We ran DFT-PBE on Cl3 Cs2 I3 Pb1 Sn1 (Pmmm) (remark: doubtful: the cell and its end members may not have kept one structure) and found that its E_mix (ref. Cs2PbSnCl6 and Cs2PbSnI6, both P4/mmm) is 30.63 meV per atom.